1. Mo$_{7}$Si$_{15}$BAsO$_{48}$ (P1): r2SCAN+U E$_{form}$ -2.61 eV per atom